r2SCAN+rVV10 gives the band of the antisymmetric Ge-H stretch of GeH2 bonded to two Ge (one mode per cell) at the reacting site after the step Ge2H6(g) → Ge2H5* + H* (at neighbouring atoms of two dimers in one row (bare Si and bare Ge)) on clean (2 × 1) Si(001) surface (in-plane cell area of 2.4 nm²) (remark: the product may have lower forms) a harmonic frequency of 2145 cm⁻¹, an anharmonicity-corrected wavenumber (Morse model) of 2067 cm⁻¹ and a harmonic frequency with H replaced by D of 1529 cm⁻¹.
DFT (PBEsol) predicts that the band of the umbrella of CH3 bonded to Ga (2 modes per cell) at the reacting site after the step GaMe3 → GaMe2* + Me* on pristine Ir(111) slab (in-plane cell area of 1.0 nm²) (remark: such values missed their lab check in r2SCAN+rVV10; the product may have lower forms) has an intensity-weighted mean harmonic frequency of 1112 cm⁻¹.
DFT (PBEsol) gives the band of the bend of OH bonded to Si (mixed with the Si-O stretch of OH bonded to Si; motion of the slab's own bonds; the higher in wavenumber of 2 such; one mode per cell) at the reacting site after the step O-HfCl3* + H2O2 → O-HfCl2(OOH)* + HCl (earlier: HfCl4 binds at O-H and loses Cl as HCl) on hydroxylated (101) face of α-cristobalite SiO₂ with 4.9 OH nm⁻² present as single silanols (in-plane cell area of 1.6 nm²) (remark: such values missed their lab check in r2SCAN+rVV10; the product may have lower forms) a harmonic frequency of 982 cm⁻¹.
rev-vdW-DF2 predicts that the band of the bend of NH bonded to Hf and Si (one mode per cell) at the reacting site after the step N-H* + N-HfCl3* → (N)2HfCl2* + HCl (earlier: HfCl4 binds at N-H and loses Cl as HCl) on β-Si3N4(0001) with 6.0 NH2 and 6.0 NH per nm² (1.5 nm² cell) (remark: such values missed their lab check in r2SCAN+rVV10; the product may have lower forms) has a harmonic frequency of 1034 cm⁻¹.
r2SCAN+rVV10 predicts that the band of the symmetric Si-C stretch of CH3 bonded to Si (one mode per cell) at the reacting site before the step O-H* + O-SiMe2(NMe2)* → (O)2SiMe2* + HNMe2 (earlier: SiMe2(NMe2)2 binds at O-H and loses NMe2 as HNMe2) on amorphous InGaZnO4 with 6.9 OH per nm² (1.2 nm² cell) (remark: such values missed their lab check in r2SCAN+rVV10; one small patch, and a learned potential made the glass) has a harmonic frequency of 692 cm⁻¹ and a harmonic frequency with H replaced by D of 602 cm⁻¹.
DFT (PBEsol) predicts that the Cl–O complex (Cl_Se–O_Se) in 2H-WSe₂ (2H polytype, at the measured lattice, charge +1, C3v symmetry, local vibrational mode: the highest of 4) has a harmonic vibrational frequency of 511 cm⁻¹.
PBEsol at r2SCAN's lattice gives the Si–Y complex (Si_Zr–Y_Zr) in baddeleyite (ZrO₂) (charge -1, C1 symmetry, local vibrational mode: the 3rd highest of 3, mainly a stretch of O-Si) (remark: its lab check passed, but had no case like this; may lie within the host's longitudinal optical band) a harmonic vibrational frequency of 823 cm⁻¹.
r2SCAN+rVV10 predicts that the band of the Mo-O stretch of O bonded to Mo (one mode per cell) at the reacting site after the step MoO2Cl2 → MoO2Cl* + Cl* on bare rutile SnO2(110) (1.3 nm² cell) (remark: such values missed their lab check in r2SCAN+rVV10; the product may have lower forms) has a harmonic frequency of 1048 cm⁻¹.